Simulation summary

monoclinic KCsAs$_{2}$F$_{8}$ (space group C2) by DFT (PBEsol) -> conduction-band effective mass 1.77 m0